Computed values

Task: estimate the r2SCAN result for YSn3 [Amm2].
Answer: net magnetization 0.00 μ_B/atom

Q: What does r²SCAN+rVV10 give for Fr2Sr2BiAs [Pmma]?
A: The net magnetization is 0.00 μ_B/atom.

Task: estimate the r2SCAN result for BeB2N2 [P3m1].
Answer: net magnetization 0.00 μ_B/atom

Q: What does PBE give for Gd3PdAl5 [P-62m]?
A: The net magnetization is 0.79 μ_B/atom.

Task: estimate the r²SCAN+U result for W2Mo2N3F9 [P1].
Answer: net magnetization 0.00 μ_B/atom

Task: estimate the r²SCAN+U result for K3NiF6 [R-3m].
Answer: net magnetization 0.30 μ_B/atom

Task: estimate the r²SCAN+rVV10 result for Rb3As7 [Cc].
Answer: net magnetization 0.00 μ_B/atom

Q: What does r2SCAN give for YbPdAl2 [Cmcm]?
A: The net magnetization is 0.00 μ_B/atom.

Q: What does r2SCAN give for LiCaC2N [C2/m]?
A: The net magnetization is 0.00 μ_B/atom.

Q: What does r2SCAN give for ThNi4Pt [Cmmm]?
A: The net magnetization is 0.23 μ_B/atom.

Task: estimate the r2SCAN result for V3NiPt2 [P4/mmm].
Answer: net magnetization 0.00 μ_B/atom

Task: estimate the PBE+U result for BeFe2O4 [Fd-3m].
Answer: net magnetization 0.00 μ_B/atom